DFT results

When an O atom (bonded to 1 In and 3 Zn at 1.92 to 2.19 Å) in amorphous In-Ga-Zn oxide (In:Ga:Zn = 1:1:2) (defect-free, quenched sample 3) is calculated with HSE06 on r2SCAN geometries (remark: such values missed their lab check; a learned potential made the glass), the ¹⁷O quadrupolar coupling constant C_Q is 1.29 MHz.
When an O atom (bonded to 3 In and 1 Zn at 1.98 to 2.34 Å) in amorphous In-Zn-O with In:Zn = 1:1 (defect-free, quenched sample 4) is calculated with r²SCAN (remark: such values missed their lab check; a learned potential made the glass), the ¹⁷O quadrupolar coupling constant C_Q is 2.81 MHz and the EFG tensor asymmetry is 0.52.
When an O atom (bonded to 2 In and 1 Ga; 3.89 Å from the defect) at an O vacancy (charge +2; the missing O was bonded to 1 Ga and 2 Zn; nearest metals Zn at 2.2 Å, Ga at 2.5 Å, Zn at 2.8 Å, Ga at 3.1 Å and Ga at 3.5 Å) in am-InGaZnO4 is calculated with r²SCAN (remark: such values missed their lab check; a learned potential made the glass), the ¹⁷O quadrupolar coupling constant C_Q is -4.73 MHz and the EFG tensor asymmetry is 0.68.
We ran r²SCAN on an O atom (bonded to 2 In and 2 Zn; 3.32 Å from the defect) at an O vacancy (charge +2; the missing O was bonded to 3 In and 1 Ga; nearest metals In at 2.2 Å, In at 2.4 Å, Ga at 2.6 Å, In at 2.8 Å and In at 3.8 Å) in amorphous oxide with a metal composition of In:Ga:Zn = 4:1:1 (remark: such values missed their lab check; a learned potential made the glass) and found that its ¹⁷O quadrupolar coupling constant C_Q is 1.63 MHz and its EFG tensor asymmetry is 0.40.